crystal & symmetry & case & method & longest distance from Si to its first shell of neighbours [Å] & strain normal to the (001) plane [%] \\
\hline
HfV2TiSi8 & Cm & +1% biaxial strain in the (001) plane & r²SCAN & 3.260 & -0.626 \\